Computed values

Crystal & Space group & Method & r2SCAN electron-phonon resistivity at 300 K in the lowest-resistivity direction [uOhm cm] & Maximum-to-minimum directional resistivity ratio from the r²SCAN functional & ρph(77 K) from Ziman's formula with r2SCAN [uOhm cm] & Temperature coefficient of the phonon-limited resistivity at 300 K in r2SCAN [% per K] & Drude relaxation time at 300 K (r2SCAN) [fs] & r2SCAN plasma frequency [eV] \\
\hline
Ir2P & Fm-3m & DFT (r2SCAN) & 3.85 & 1.00 & 0.63 & 0.369 & 20.1 & 7.94 \\